Computed values

Within RPBE on rescaled rev-vdW-DF2 geometries, substitutional In at a lattice site 0.7 Å below the stepped Ir(211) surface (In moves off-site on relaxation) (remark: the same calculation in rev-vdW-DF2 missed its lab check on pure metals) is found to have an E_subst for In replacing Ir, with μ(In) = E(InH3, gas) − (3/2)E(H2, gas) and μ(Ir) = E(solid Ir) per atom of -2.90 eV and a segregation energy relative to the equivalent site 4.6 Å below the surface (negative if this site is favored) of -2.09 eV.

one molybdenum atom incorporated on the aluminum sublattice of IrAl at 4.4 Å below the Al/Ir-terminated (110) face was studied in BEEF-vdW on rescaled rev-vdW-DF2 geometries (remark: the same calculation in rev-vdW-DF2 missed its lab check on pure metals), where its substitution energy E_sub (Mo on the Al site, elemental solid reference states) equals 3.43 eV.

Within RPBE on rescaled rev-vdW-DF2 geometries, Cu substituting for one W atom at a depth of 4.4 Å in W(110) (remark: the same calculation in rev-vdW-DF2 missed its lab check on pure metals) is found to have a substitution energy E_sub (Cu on the W site, elemental solid reference states) of 1.45 eV.

Within PBEsol on r2SCAN geometries, Ta-site Sn in amorphous Ta75Si25 (averaged over sites) (remark: not checked against measurements; a learned potential made the glass) is found to have a ΔE_sub, reference: bulk Sn, bulk Ta of 1.06 eV.

I in place of one Ti atom 4.0 Å below the Al-terminated Al3Ti(110) surface (I relaxes off the site) was studied in rev-vdW-DF2 (remark: this method missed its lab check on pure metals; a host atom moved far off its site), where its substitutional formation energy E_f (μ_I from gaseous HI minus 1/2 H2, μ_Ti from bulk solid Ti) equals 3.18 eV.

Within r2SCAN+rVV10 on rescaled rev-vdW-DF2 geometries, Mg in place of one Ti atom 1.0 Å below the Si-terminated C54-TiSi2(111) surface (axes a < b < c) (remark: the same calculation in rev-vdW-DF2 missed its lab check on pure metals; the clean surface is partly reconstructed) is found to have a substitution energy E_sub (Mg on the Ti site, elemental solid reference states) of 1.84 eV and a segregation energy relative to the equivalent site 4.7 Å below the surface (negative if this site is favored) of -1.13 eV.

Within rev-vdW-DF2, the Al-terminated θ-CuAl2(001) slab with one N-for-Al substitution in its top atomic layer (N moves off-site on relaxation) (remark: this method missed its lab check on pure metals) is found to have an E_subst for N replacing Al, with μ(N) = E(NH3, gas) − (3/2)E(H2, gas) and μ(Al) = E(solid Al) per atom of 0.42 eV.

Within RPBE on rescaled rev-vdW-DF2 geometries, N in place of one Rh atom 2.3 Å below the Al/Rh-terminated RhAl(110) surface (N relaxes off the site) (remark: the same calculation in rev-vdW-DF2 missed its lab check on pure metals; metastable, as the impurity lies lower away from the site) is found to have an E_subst for N replacing Rh, with μ(N) = E(NH3, gas) − (3/2)E(H2, gas) and μ(Rh) = E(solid Rh) per atom of 4.02 eV and a segregation energy relative to the equivalent site 4.3 Å below the surface (negative if this site is favored) of -0.43 eV.

the Hf_Sc defect 0.2 Å beneath the Al/Sc-terminated (111) surface of Al3Sc was studied in rev-vdW-DF2 (remark: this method missed its lab check on pure metals), where its substitution energy E_sub (Hf on the Sc site, elemental solid reference states) equals 0.16 eV and its segregation energy relative to the equivalent site 4.9 Å below the surface (negative if this site is favored) equals -0.03 eV.

the Si_Ni defect 4.2 Å beneath the Al/Ni-terminated (110) surface of NiAl was studied in RPBE on rescaled rev-vdW-DF2 geometries (remark: the same calculation in rev-vdW-DF2 missed its lab check on pure metals), where its Si-on-Ni substitutional formation energy E_form with chemical potentials from the elemental solids (Ni ferromagnetic) equals 2.06 eV.

Within r2SCAN+rVV10 on rescaled rev-vdW-DF2 geometries, Ru in place of one Si atom 3.5 Å below the Ni-terminated δ-Ni2Si(100) surface (axes b < a < c) (remark: the same calculation in rev-vdW-DF2 missed its lab check on pure metals; the clean slab may be magnetic; metastable, as a structure with a displaced host atom lies lower) is found to have a substitution energy E_sub (Ru on the Si site, elemental solid reference states) of 3.42 eV.

S substituting for one Cu atom at a depth of 3.6 Å in Cu(100) was studied in BEEF-vdW on rescaled rev-vdW-DF2 geometries (remark: the same calculation in rev-vdW-DF2 missed its lab check on pure metals), where its E_sub (S from H2S(g) − H2(g), Cu to Cu(s)) equals 0.77 eV and its segregation energy relative to the equivalent site 5.4 Å below the surface (negative if this site is favored) equals 0.07 eV.

C in place of one Rh atom in the top plane of the Rh(111) surface (C relaxes off the site) was studied in rev-vdW-DF2 (remark: this method missed its lab check on pure metals; metastable, as the impurity lies lower away from the site), where its substitution energy E_subst with CH4 gas minus 2 H2 as the C source and solid Rh as the Rh sink equals 2.71 eV and its segregation energy relative to the equivalent site 4.3 Å below the surface (negative if this site is favored) equals -0.96 eV.

Within r2SCAN+rVV10 on rescaled rev-vdW-DF2 geometries, the Si-terminated tetragonal WSi2(112) surface with one Si atom at 0.5 Å depth replaced by Cu (remark: the same calculation in rev-vdW-DF2 missed its lab check on pure metals) is found to have a substitution energy E_sub (Cu on the Si site, elemental solid reference states) of 0.33 eV and a segregation energy relative to the equivalent site 4.4 Å below the surface (negative if this site is favored) of -1.28 eV.

gallium substituted for one aluminum atom 5.5 Å beneath the aluminum-terminated (110) surface of gamma TiAl (indices given with respect to the four-atom unit cell) was studied in r2SCAN+rVV10 on rescaled rev-vdW-DF2 geometries (remark: the same calculation in rev-vdW-DF2 missed its lab check on pure metals; the slab may have a lower magnetic state), where its E_subst for Ga replacing Al, with μ(Ga) = E(GaH3, gas) − (3/2)E(H2, gas) and μ(Al) = E(solid Al) per atom equals -1.75 eV.

the As_Ru defect 4.2 Å beneath the Al/Ru-terminated (110) surface of RuAl was studied in rev-vdW-DF2 (remark: this method missed its lab check on pure metals), where its E_subst for As replacing Ru, with μ(As) = E(AsH3, gas) − (3/2)E(H2, gas) and μ(Ru) = E(solid Ru) per atom equals 0.45 eV.

Mo(321) (stepped surface) with Sb on one top-plane Mo site was studied in r2SCAN+rVV10 on rescaled rev-vdW-DF2 geometries (remark: the same calculation in rev-vdW-DF2 missed its lab check on pure metals), where its E_subst for Sb replacing Mo, with μ(Sb) = E(SbH3, gas) − (3/2)E(H2, gas) and μ(Mo) = E(solid Mo) per atom equals -4.12 eV and its segregation energy relative to the equivalent site 4.0 Å below the surface (negative if this site is favored) equals -3.51 eV.

substitutional Zr at the Mo site 5.0 Å below the Si-terminated (112) surface of tetragonal MoSi2 was studied in RPBE on rescaled rev-vdW-DF2 geometries (remark: the same calculation in rev-vdW-DF2 missed its lab check on pure metals), where its substitution energy E_sub (Zr on the Mo site, elemental solid reference states) equals 1.18 eV.

Within rev-vdW-DF2, one W atom filling a single Mo vacancy 2.4 Å beneath the Si-terminated (110) facet of Mo3Si (remark: this method missed its lab check on pure metals) is found to have a substitution energy E_sub (W on the Mo site, elemental solid reference states) of 0.30 eV and a segregation energy relative to the equivalent site 4.1 Å below the surface (negative if this site is favored) of -0.05 eV.

Within r2SCAN+rVV10 on rescaled rev-vdW-DF2 geometries, Ti in place of one Si atom 1.9 Å below the Si-terminated PtSi(011) surface (axes b < a < c) (remark: the same calculation in rev-vdW-DF2 missed its lab check on pure metals) is found to have a substitution energy E_sub (Ti on the Si site, elemental solid reference states) of 0.27 eV and a segregation energy relative to the equivalent site 5.1 Å below the surface (negative if this site is favored) of 0.06 eV.

one Cl atom replacing one Si atom 6.1 Å under the Si-terminated (111) face of CoSi2 was studied in rev-vdW-DF2 (remark: this method missed its lab check on pure metals; the thin clean slab is slightly more stable with its upper planes slid), where its substitutional formation energy E_f (μ_Cl from gaseous HCl minus 1/2 H2, μ_Si from bulk solid Si) equals 2.99 eV.

Within BEEF-vdW on rescaled rev-vdW-DF2 geometries, Ru in place of one N atom 2.1 Å below the TiN(100) surface (Ru moves off-site on relaxation) (remark: the same calculation in rev-vdW-DF2 missed its lab check on pure metals) is found to have a substitution energy (Ru taken from solid Ru, N returned to gaseous NH3 minus 3/2 H2) of 6.41 eV and a segregation energy relative to the equivalent site 4.3 Å below the surface (negative if this site is favored) of -0.74 eV.

the Br_Si defect 3.3 Å beneath the Ni/Si-terminated (010) surface of NiSi (cell edges b₀ < a₀ < c₀) was studied in r2SCAN+rVV10 on rescaled rev-vdW-DF2 geometries (remark: the same calculation in rev-vdW-DF2 missed its lab check on pure metals), where its substitutional formation energy E_f (μ_Br from gaseous HBr minus 1/2 H2, μ_Si from bulk solid Si) equals 3.46 eV and its segregation energy relative to the equivalent site 5.0 Å below the surface (negative if this site is favored) equals -0.03 eV.

Within rev-vdW-DF2, Mo in place of one Nb atom in the top plane of the Nb(110) surface (remark: this method missed its lab check on pure metals) is found to have a substitution energy E_sub (Mo on the Nb site, elemental solid reference states) of 0.11 eV and a segregation energy relative to the equivalent site 4.6 Å below the surface (negative if this site is favored) of 0.38 eV.